Simulation summary

With SCAN+rVV10, we obtain for a (0001) film of Ca3Mg4Y2 (about 10 Å thick (on the ordered crystal's own axes), with Sr for the outermost Ca) a vacuum work function of 2.29 eV. With AM05, we obtain for the (11-20) facet of HgIn4As4Se (R3m, rhombohedral) (6.5 Å film) (remark: doubtful: it includes the strain energy of another functional's geometry) a surface energy γ of 0.47 J/m^2. With r2SCAN meta-GGA, we obtain for Ge substituting for Ti in AlB2-type TiB2 (P6/mmm) (1 in 8) a density of electronic states g(E) within roughly 0.4 eV on either side of the Fermi level of 0.217 states/eV per atom. Calculations on the (110) surface of full-Heusler TiMn2Ge (Fm-3m) (4.1 Å film) with r2SCAN meta-GGA (remark: doubtful: it includes the strain energy of another functional's geometry) yield a surface energy γ of 1.44 J/m^2. Calculations on a slab model of the (001) surface of intermetallic VRh (about 13 Å thick (on the ordered crystal's own axes), with Ir for the outermost Rh) with r2SCAN meta-GGA yield a vacuum work function of 4.98 eV. Calculations on the (11-20) facet of LiCaGaF6 (lithium calcium gallium fluoride) (P312, trigonal) (5.1 Å film) with r²SCAN-L (remark: doubtful: it includes the strain energy of another functional's geometry) yield a surface energy γ of 0.75 J/m^2. Calculations on Y2Sc4Sn3O2 (yttrium scandium tin oxide) (I4/mmm, tetragonal) with r2SCAN meta-GGA yield a density of electronic states g(E) within roughly 0.4 eV on either side of the Fermi level of 0.508 states/eV per atom. Calculations on a neutral Si-site vacancy (VSi) (next to 3 Hf, 1 Si and 5 Ta) in Hf2Ta3Si4 (hafnium tantalum silicide) (P2_1/c, monoclinic) (36-atom cell) with GAM yield a density of electronic states g(E) within roughly 0.4 eV on either side of the Fermi level of 0.306 states/eV per atom.